DFT results

Compound  Space group  Case  Method  DOS near EF (about ±0.2 eV) [states/eV per atom]  Spin polarization P close to the Fermi level [%]  Maximum local spin moment [μB]
monoclinic CrAsSe₄  P2/m  ultrathin sheet, 2-layer  rev-vdW-DF2  0.486  23.21  2.305